DFT results

* Ta<sub>4</sub>C<sub>2</sub>N [No. 166]: r2SCAN average Bader volume of Ta 13.1 Å3, average Bader volume of C 10.9 Å3, average Bader volume of N 11.2 Å3